Calculated properties

At the r²SCAN+rVV10 level, the reaction AlMe2* → AlMe* + Me* (further dissociation; following AlMe3 → AlMe2* + Me*; the grafted Al is bonded to two O and one Zn of the surface) on adsorbate-free (10-10) surface of wurtzite-type ZnO (cell cross-section 1.34 nm² parallel to the surface) shows a R(Al-C) in the transition-state geometry, bond broken of 3.74 Å and a lower bound on the imaginary mode frequency at the first-order saddle point of 129 cm-1.